Simulation summary

| Compound | Symmetry | System | Theory | Result |
|---|---|---|---|---|
| TiSi | Pnma | Be migration by the vacancy mechanism, on Si's site, paired with a vacancy of Si, axes b < c < a | r²SCAN | Bader charge of Be (in the lowest state) 0.31 e; magnetic moment of Be (in the lowest state) 0 μB; relaxation volume (in the lowest state) -6.3 Å³; shortest Be-Si distance (in the lowest state) 2.24 Å; shortest Be-Ti distance (in the lowest state) 2.56 Å |
| 4H-SiC | P63mc | Be on Si's site next to interstitial O, 4H polytype, charge -2, on the Si site with 4 C at 1.89 to 1.90 Å, atom: Be with 1 O at 1.53 Å and 3 C at 1.86 to 1.87 Å, part of the defect | r²SCAN | Bader charge of Be (ground state) 1.65 e |